Simulation summary

r²SCAN gives cobalt interstitial in hydrogenated silicon nitride glass (SiN:H), 20 at.% hydrogen (total cell charge +3, mean over cells of the lowest-energy site) (remark: the glass is a bond-switching model; charge or spin leaves the guest in some cells; an electronic state is unsure) a Bader charge of Co of 0.95 e and a net spin moment of 2.5 μB.

r2SCAN ΔSCF on r2SCAN+rVV10 geometries gives a C atom (in C2H5; bonded to 3 H and C) of reacted AlEt3 (split into C4H10Al (on Si) and C2H5 (on Si)) on bare Si(100), with buckled dimers (p(2×2)) (coverage 0.85 per nm²) (remark: not checked against measurements; other products may be lower) a core-level C 1s binding-energy shift (relative to C bonded to 3 H and C in gaseous AlEt3) of -0.76 eV, an initial-state part of the C 1s shift (relative to C bonded to 3 H and C in gaseous AlEt3) of 0.99 eV and a final-state (screening) part of the C 1s shift (relative to C bonded to 3 H and C in gaseous AlEt3) of -1.75 eV.

RPBE predicts that the Σ = 3 (111) symmetric tilt boundary about [1-10] in bcc molybdenum decorated with interstitial boron (one boron atom for every 0.17 nm² of grain boundary, elongated normal to it at 0 K with transverse dimensions constrained, 30-site bicrystal of least width 4.5 Å, boundaries separated by 14 Å, strain based on the clean bicrystal's length, positive values tensile) has a normal stress (at 16.5% strain) of 29.9 GPa and a normal stress (at 18% strain) of 21.3 GPa.

DFT-LDA predicts that In-doped wurtzite GaN with In on 8.33% of cation sites (stress-free, single Ga44In4N48 special quasirandom structure, collective polarization reversal through the hexagonal-BN-like intermediate) (remark: not checked against measurements) has a switching barrier of 471.0 meV per formula unit, an energy of the reversed state relative to the start, with the dopants left in place of 0.0 meV per formula unit and a spontaneous polarization (half the charge switched along c) of 133.8 μC/cm².

r2SCAN ΔSCF gives an O self-interstitial in quartz (silicon dioxide) (P3221) (charge -2, atom: O with 2 Si at 1.67 to 1.75 Å, part of the defect) (remark: such values missed their lab check) a core-level O 1s binding-energy shift (relative to the perfect crystal) of -4.54 eV, an initial-state part of the O 1s shift (relative to the perfect crystal) of -4.08 eV and a final-state (screening) part of the O 1s shift (relative to the perfect crystal) of -0.46 eV.

harmonic transition-state theory on RPBE//rev-vdW-DF2 predicts that CH2C(C)NCHC(ads) → CHC(C)NCHC(ads) + H(ads) on the Ni(111) surface has a log10 of the forward rate constant in s⁻¹ (200 °C) of 6.5, a log10 of the forward rate constant in s⁻¹ (300 °C) of 7.7, a log10 of the forward rate constant in s⁻¹ (400 °C) of 8.6 and a log10 of the backward rate constant in s⁻¹ (300 °C, per site at unit coverages) of 8.4.

RPBE//rev-vdW-DF2 gives the reaction CH2NH2* → CH2NH* + H* on Si-terminated ZrSi2(021) (axes c < a < b) (remark: not checked against measurements) a reaction energy (each species adsorbed separately) of 0.17 eV.

HISS predicts that a Tc substitutional on Hf in monoclinic hafnium dioxide (P21/c) (spin state with total moment 1 μB for defect charge -2 and 0 μB for defect charge -3) (remark: one charge is never the lowest (negative U); a lower electronic state was found; the host also self-traps holes; such values missed their lab check) has a vertical emission energy if radiative (hole capture at charge -3) of 4.69 eV.

G₀W₀@r2SCAN + r2SCAN relaxation energies predicts that a Ba substitutional on Si in zinc-blende GeSi (F-43m) (remark: a charge may not be stable; not converged with the cell's size; not checked against measurements) has a transition level above valence band (-1/-2) of 1.14 eV.

r2SCAN + Boltzmann transport predicts that CsCl-type RhAl(110) carrying a lone Cl adsorbate in every surface cell (periodic surface cell of 100 Å²) (remark: this method missed its lab check on pure metals; a wider cell would probably scatter more) has a diffuseness 1 - p of electron scattering (share of drift momentum lost, 0 if specular) of 0.204, an added resistivity times thickness per surface of a thick film (averaged over current directions) of 5.78 μΩ cm nm, an added resistivity times thickness per surface of a thick film (current along [001]) of 5.53 μΩ cm nm, an added resistivity times thickness per surface of a thick film (current along [1-10]) of 6.09 μΩ cm nm, a diffuse-scattering cross-section per defect of 10.2 Å² and a rise in resistivity times thickness over the clean surface's, scaled to one defect per nm² of 2.89 μΩ cm nm.

r²SCAN gives a C–Zn defect pair (C_Al–Zn_Al) in α-aluminium oxide (R-3c) (defect charge +2, C1 point symmetry) a mean distance from C to 3 O neighbours (for the defect's C) of 1.296 Å and a net spin moment of 2 μB.

HSE gives a Zr substitutional on Si in β-trisilicon tetranitride (charge -1, spin 1/2, about Cs symmetry, nucleus: N with 3 Si at 1.73 to 1.76 Å, 3.16 Å from the atom with the most spin) an isotropic ¹⁴N hyperfine coupling a of 23.5 MHz, an axial ¹⁴N hyperfine coupling b (A∥ = a + 2b) of 1.26 MHz, a quadrupole coupling eQVzz/h of ¹⁴N of -2.16 MHz, a field-gradient asymmetry η of 0.26, a net spin on the atom (in its Voronoi cell) of 0.048 electrons and a net s spin on the atom (in its PAW sphere) of 0.007 electrons.

r2SCAN+rVV10 gives the reaction Hf(NEtMe)4 → C12H31HfN4* + H* (by C-H scission; Hf(NEtMe)4 = tetrakis(ethylmethylamido)hafnium) at a full inhibitor layer of ethanol (bound by EtOH → C2H5O* + ½ H2; 4.7 per nm²) on clean (111) facet of Cu (in-plane cell area 1.48 nm²) (remark: not checked against measurements; an unconfirmed saddle; the inhibitors move aside, over an unknown barrier) a transition-state energy (relative to the separated reactants) of 0.92 eV, an activation barrier (from the adsorbed state) of 1.65 eV and a shift of the transition-state energy by the inhibitor (inhibited less uninhibited surface, each at its best site) of 2.24 eV.

r²SCAN predicts that Y_Ti in a-Ti42C17N41 (unweighted average over sites) (remark: a learned potential made the glass) has a Bader charge of Y of 1.86 e, a Bader volume of Y of 12.1 Å³, a magnetic moment of Y of 0.0 μB and a distance from Y to its nearest atom of 2.18 Å.

PBEsol on r2SCAN+rVV10 geometries predicts that a (001) SrTiO3/CaHfO3 perovskite SL (1 and 1 cation planes in turn, stress-free, space group Pc, pseudocubic axes a ≤ b) (remark: not checked against measurements) has a mean Born effective charge of Sr along a of 2.51 e, a mean Born effective charge of Sr along b of 2.51 e, a mean Born effective charge of Sr along c of 2.50 e, a mean Born effective charge of Ca along a of 2.50 e, a mean Born effective charge of Ca along b of 2.50 e and a mean Born effective charge of Ca along c of 2.47 e.

detailed balance with unit sticking on r2SCAN+rVV10//rev-vdW-DF2 predicts that CH4 adsorbed on Pt(111) (remark: the same calculation in rev-vdW-DF2 missed its lab check on binding energies) has a log10 of the desorption rate constant in s⁻¹ (200 °C) of 10.8, a log10 of the desorption rate constant in s⁻¹ (300 °C) of 11.0 and a log10 of the desorption rate constant in s⁻¹ (400 °C) of 11.1.

r²SCAN predicts that wz-Al0.75Sc0.25N:Mg,Hf with 4.17% Mg and 4.17% Hf as percentages of all cation sites (fully relaxed, single Al32Sc12Hf2Mg2N48 SQS) (remark: the same calculation in r2SCAN+rVV10 missed its lab check) has an optical permittivity perpendicular to c of 4.90 and an optical permittivity along c of 5.13.

r²SCAN predicts that an O atom (bonded to 2 In and 2 Ga at 1.98 to 2.22 Å) in amorphous indium-gallium oxide (1:2 In:Ga) (defect-free quenched configuration #2) (remark: such values missed their lab check; a learned potential made the glass) has a quadrupole coupling C_Q of ¹⁷O of -1.92 MHz and a field-gradient asymmetry η of 0.49.

r2SCAN + T-matrix and Boltzmann transport predicts that a Sb substitutional on Ga in gallium(III) arsenide (q = +1, 1 unpaired spin, defect density 1e20 cm⁻³, RTA at 300 K without phonon-carrier scattering) (remark: this method missed its lab check on dopants that give free carriers; the defect's scattering is probably a little low; leaves out scattering by the defect's spin or reorientation) has a phonon frequency (below which 50% of the heat is carried) of 2.4 THz and a phonon mean free path (below which 50% of the heat is carried) of 76 nm.

r2SCAN+rVV10 gives one CH4 molecule in amorphous SiC:H with a hydrogen content of 42 at.% (simulation cell Si40C44H60) (most stable site in a single supercell, center 2.2 Å from the nearest unperturbed host atom, shortest guest–host distance d(H–H) = 1.89 Å) (remark: not checked against measurements; the glass is a bond-switching model) a solution energy (from the free gas, negative if bound) of 0.09 eV and a zero-point correction to the solution energy of 0.09 eV.

r2SCAN+rVV10 gives one strontium atom on an unsupported, defect-free monolayer of 1H-MoS2 (adsorbed state, relaxed) (remark: this method missed its lab check) a distance from the sheet's mid-plane of 3.56 Å.

harmonic transition-state theory on r2SCAN+rVV10//rev-vdW-DF2 predicts that the reaction Ta(N(CH3)2)3N* → Ta(N(CH3)2)3* + N* on N-terminated ε-TaN(10-11) (remark: the same calculation in rev-vdW-DF2 missed its lab check on barriers; a lower path, on which other bonds change too, may exist) has a log10 of the forward rate constant in s⁻¹ (200 °C) of -12.2, a log10 of the forward rate constant in s⁻¹ (300 °C) of -7.9, a log10 of the forward rate constant in s⁻¹ (400 °C) of -4.8 and a log10 of the backward rate constant in s⁻¹ (300 °C, per site at unit coverages) of 0.2.

B2GP-PLYP-D3(BJ)//ωB97X-D3(BJ) gives gaseous Ir(cod) (name: (1,5-cyclooctadiene)iridium) (remark: not checked against measurements) a vertical ionization energy of 5.87 eV, an adiabatic ionization energy of 5.78 eV, a vertical electron affinity of 0.33 eV, an adiabatic electron affinity of 0.43 eV and an anion vertical detachment energy of 0.48 eV.

r2SCAN+rVV10 predicts that monoclinic ZrO2, space group P21/c, doped with barium (3.12% of cation sites) and containing 1.56% compensating oxygen vacancies (in-plane cell vectors of the polar phase's (001) plane scaled by -2% biaxial strain, own orientation of lowest energy, one special quasi-random Zr31BaO63 cell) has an effective coordination number of Ba of 5.9, a mean bond length of Ba of 2.548 Å, an effective coordination number of Zr of 6.5, a mean bond length of Zr of 2.122 Å, an effective coordination number of O of 3.3 and a mean bond length of O of 2.122 Å.